HSE06 ΔSCF on r2SCAN geometries gives an O atom (neighbours Ga at 1.85 Å (which has 4 O), Ga at 1.91 Å (4 O), Zn at 2.11 Å (4 O); 1.55 Å from the defect) at an O vacancy (charge +2; the missing O was bonded to 2 Ga and 2 Zn; nearest metals Ga at 1.8 Å, Ga at 2.0 Å, Zn at 2.1 Å, Zn at 2.6 Å and Zn at 3.4 Å) in amorphous Ga-Zn-O with Ga:Zn = 1:1 (remark: not checked against measurements; a learned potential made the glass; without the cell's charged background, about 0.2 eV higher per unit of positive charge) an O 1s XPS binding energy shift vs. the mean over O atoms in the defect-free film of 0.60 eV.
HSE06 ΔSCF predicts that an O atom (bonded to 1 Si at 1.61 Å and 1 Hf at 2.00 Å with an angle of 130°; 4.9 Å from the defect's centre; 0.8 Å into the amorphous SiO2 from the interface) at an O vacancy with added 2 H (charge +2; 0.1 Å into the monoclinic HfO2 from the interface) in a stack of amorphous SiO2 with a monoclinic HfO2(001) overlayer (remark: atoms' shifts narrowly missed their lab check; one small model of the interface; includes this model's interface dipole) has an O 1s core-level shift (CLS) referenced to the mean binding energy within the m-HfO2 in the absence of the defect of 0.62 eV.